crystal; case; method; remark; log10 of the forward rate constant in s⁻¹ at 200 °C; log10 of the forward rate constant in s⁻¹ at 300 °C; log10 of the forward rate constant in s⁻¹ at 400 °C
Rh(cyclo[CCH2CH2CHCHCH2CH2CH])* ⟶ Rh* + cyclo[CCH2CH2CHCHCH2CH2CH]* over rhodium(211) with a preadsorbed O density of 15.0 nm⁻²; slab cell with a surface area of 1.07 nm²; harmonic transition-state theory on optB88-vdW//rev-vdW-DF2; "the same calculation in rev-vdW-DF2 missed its lab check on clean surfaces' barriers; the surface itself rearranges; the search may have missed a lower arrangement of the layer; a lower path may have been missed; only an estimate, as no saddle converged"; -0.3; 2.1; 3.8